Within r²SCAN+D3(BJ)+SOC, a cadmium-for-mercury substitution (Cd<sub>Hg</sub>) (site 1 of 3) in Hg<sub>3</sub>Zn<sub>4</sub>Te<sub>7</sub> (P1, #1) (1 in 6) (remark: doubtful: it includes the strain energy of another functional's geometry) is found to have a ΔE<sub>sub</sub> of -0.63 eV.

An arsenic-for-antimony substitution (As<sub>Sb</sub>) in Hf<sub>3</sub>Sb (P1, #1) (1 in 8) was studied in DFT-HSE06 (remark: doubtful: it includes the strain energy of another functional's geometry), where its ΔE<sub>sub</sub> equals -0.92 eV.

An arsenic-for-antimony substitution (As<sub>Sb</sub>) in La<sub>2</sub>Au<sub>4</sub>Ga<sub>3</sub>Sb (P-4m2, #115) (1 in 4) was studied in DFT-HSE06, where its ΔE<sub>sub</sub> equals 0.04 eV.

A nickel-for-chromium substitution (Ni<sub>Cr</sub>) in WCr<sub>2</sub> (Fd-3m, #227) (1 in 16) was studied in BLYP (remark: doubtful: it includes the strain energy of another functional's geometry), where its ΔE<sub>sub</sub> equals -0.11 eV.

Within DFT (LDA), a tungsten-for-scandium substitution (W<sub>Sc</sub>) (next to 2 As, 3 Sb and 1 Te) in Sc<sub>4</sub>Sb<sub>2</sub>AsTe (P2/m, #10) (1 in 16) (remark: doubtful: it includes the strain energy of another functional's geometry) is found to have a ΔE<sub>sub</sub> of 4.53 eV.

Within SCAN+rVV10, a lead-for-tin substitution (Pb<sub>Sn</sub>) in Sn<sub>2</sub>Ge<sub>3</sub>Si<sub>3</sub> (Amm2, #38) (1 in 8) (remark: doubtful: it includes the strain energy of another functional's geometry) is found to have a ΔE<sub>sub</sub> of 0.52 eV.

Within DFT-r2SCAN, a lanthanum-for-molybdenum substitution (La<sub>Mo</sub>) in majindeite (Mg<sub>2</sub>Mo<sub>3</sub>O<sub>8</sub>) (1 in 6) (remark: doubtful: the reference from which the result counts may be unsound) is found to have a ΔE<sub>sub</sub> of -0.05 eV.

Within MACE-MPA-0 (machine-learned potential), Sr substituting for Ba in BaPt3 (R-3m) (1 in 8) is found to have a ΔE<sub>sub</sub> of 0.01 eV.

A silicon-for-arsenic substitution (Si<sub>As</sub>) in Cu<sub>3</sub>AsSe<sub>4</sub> (P-43m, #215) (1 in 8) was studied in PET-OMAD-S (machine-learned potential), where its ΔE<sub>sub</sub> equals -1.14 eV.

Y substituting for La (8-fold site) in SrMg4La5 (P4/mmm) (1 in 20) was studied in DFT-r2SCAN, where its ΔE<sub>sub</sub> equals 0.01 eV.

Within r²SCAN+SOC, a silver-for-palladium substitution (Ag<sub>Pd</sub>) in B2 PdCu (1 in 16) is found to have a ΔE<sub>sub</sub> of 0.14 eV.

A cadmium-for-palladium substitution (Cd<sub>Pd</sub>) (site 2 of 3) in Ca<sub>4</sub>Pd<sub>3</sub>Sb<sub>8</sub> (P-4m2, #115) (1 in 6) was studied in mBEEF (remark: doubtful: it includes the strain energy of another functional's geometry), where its ΔE<sub>sub</sub> equals 1.40 eV.

Within DFT-r2SCAN, a nickel-for-palladium substitution (Ni<sub>Pd</sub>) (site 3 of 3) in Pd<sub>5</sub>Zn<sub>6</sub> (C2/m, #12) (1 in 15) is found to have a ΔE<sub>sub</sub> of 0.88 eV.

Within PET-OMat-S (machine-learned potential), an arsenic-for-cobalt substitution (As<sub>Co</sub>) (next to 3 B) in Co<sub>23</sub>B<sub>6</sub> (Fm-3m, #225) (1 in 23) is found to have a ΔE<sub>sub</sub> of 1.67 eV.

Within TM, a cadmium-for-aluminum substitution (Cd<sub>Al</sub>) (6-fold site) in Ba<sub>3</sub>Mg<sub>2</sub>Al<sub>7</sub> (R-3m, #166) (1 in 28) is found to have a ΔE<sub>sub</sub> of 0.09 eV.

A silicon-for-oxygen substitution (Si<sub>O</sub>) in ilmenite CdSnO<sub>3</sub> (1 in 24) was studied in PBEsol+D3(BJ) (remark: doubtful: it includes the strain energy of another functional's geometry), where its ΔE<sub>sub</sub> equals 5.32 eV.